First-principles data

compound	space group	functional	colour CIELAB (L*)	colour CIELAB (a*)	colour CIELAB (b*)	colour CIELAB (C*)
WRh$_2$Pd	Pmmn, No. 59	r2SCAN	83	-1	-3	3